DFT results

Formula, System, Method, Remark, Segregation energy from the same sort of site in bulk CuAl2 (negative if bound) (most stable site) [eV]
P substituting for Al at the Σ5 (310)[001] symmetric tilt grain boundary in θ-CuAl2, 1.1 solute atoms per nm², RPBE, not checked against measurements; may include another fault beside the boundary, -0.50